First-principles data

Task: estimate the r2SCAN+rVV10 result for 5-atom Ni nucleus on a Cu(100) substrate (lowest-energy 3D or upright configuration).
Answer: shortest intracluster Ni–Ni distance 2.31 Å, minimum distance to surface Cu atoms 2.42 Å, Σq_Bader over the cluster atoms 0.04 e, cluster-projected net spin moment, Hirshfeld scheme 4.5 μ_B and cluster–substrate binding energy excluding the relaxation of the detached cluster (positive = bound) 9.21 eV

Task: estimate the HSE06 on r2SCAN geometries result for an In atom (bonded to 6 O; 3.88 Å from the defect) at an O vacancy holding one H (charge +1; as H on metal; the missing O was bonded to 4 In and 1 Zn; nearest metals Zn at 1.9 Å, In at 2.4 Å, In at 2.6 Å, In at 2.8 Å and In at 2.8 Å) in amorphous In-Zn-O with In:Zn = 5:1 (remark: such values missed their lab check, which had only other elements; a learned potential made the glass).
Answer: ¹¹⁵In NQCC (C_Q) 180 MHz

Task: estimate the r²SCAN result for Agᵢ diffusion in titanium (Ti) in P6₃/mmc.
Answer: local magnetic moment on Ag in the transition state 0.0 μ_B, V_rel (saddle point) 20.1 Å³ and shortest Ag-Ti interatomic distance at the saddle point 2.52 Å

Task: estimate the DD-PBE0 on HSE06 geometries result for the C interstitial in aluminium nitride (AlN) (charge +3, spin 1/2, about C3v symmetry, nucleus: Al with 4 N at 1.81 to 1.94 Å and 1 C at 2.24 Å, 2.24 Å from the atom with the most spin, mean of 3 alike) (remark: this charge is never the stable one; a lower, rearranged state exists; the sign means little, as η is near 1).
Answer: ²⁷Al nuclear quadrupole coupling constant (NQCC) -14.3 MHz